DFT results

At the r2SCAN+rVV10 level, Al-site Pt in tetragonal AlGaSb2 (space group P-4m2, No. 115) (alloy with ordered site occupancies) shows a nearest-neighbour distance d_NN of Pt (neighbour: Sb), charge -2 of 2.57 Å and an off-center displacement of Pt (charge state -2) of 0.07 Å.